TiGeO<sub>4</sub> in Cmmm, #65
functional: DFT-PBEsol
remark: doubtful
ε(0): 66

α-quartz silica
functional: DFT-PBE
ε(0): 5
experiment: static permittivity 4.3 (quartz, single crystal, low frequency)

SbRb<sub>3</sub> in Fm-3m, #225, in the SbK<sub>3</sub> lattice
functional: DFT-PBE
remark: doubtful
ε(0): 14

NaScO2 in I41/amd
functional: DFT-PBEsol
remark: doubtful
ε(0): 42

InScN<sub>2</sub> in R-3m, #166, uniaxial strain ε = -1.5% along [0001]
functional: DFT-PBE
ε(0): 48

wurtzite zinc selenide
functional: RPBE+U
ε(0): 10
experiment: ZnSe (F-43m): static permittivity 9.2 (300 K)

GaInP<sub>2</sub> in Pmn2<sub>1</sub>, #31, under biaxial strain of -2.25% in the (001) plane
functional: DFT-r2SCAN
ε(0): 12

GeSiO<sub>4</sub> in Cmmm, #65, under biaxial strain of -1% in the (100) plane
functional: DFT-PBE
ε(0): 13